First-principles data

Ge6SiC (P3m1), phosphorus replacing germanium (site 5 of 6), 1 of 24 replaced by PBE → substitution energy E_sub -0.03 eV
ZnMgO2 (P-4m2), copper replacing magnesium, doped at 1 in 8, biaxially strained by +2% in the (001) plane by PBE → substitution energy E_sub 4.89 eV